formula; case; theory; remark; result
unsupported (110) slab of rutile SnO2 (space group P42/mnm) containing 6 cation layers; Zn-doped on Sn sites in a 2×1 cell, 1 Zn and 1 O vacancy per 43 Å² cell, bare, dopants in the outermost cation layer; r2SCAN+rVV10; not checked against measurements; "solution energy (taking up wurtzite ZnO and giving off rutile SnO2) 0.415 eV per Zn; Δ(E_vac,near − E_vac,far) on doping (faces near to and far from the dopants) -0.69 eV"
a free-standing (110) film of 6 cation layers cut from rutile (P42/mnm) TiO2; 2×1 cell, bare, doped with 1 Zn for Ti and 1 O vacancy per 38 Å² cell, dopants in the second cation layer; LDA on r2SCAN+rVV10 geometries; not checked against measurements; "solution energy (taking up wurtzite ZnO and giving off rutile TiO2) 1.780 eV per Zn; Δ(E_vac,near − E_vac,far) on doping (faces near to and far from the dopants) 0.45 eV"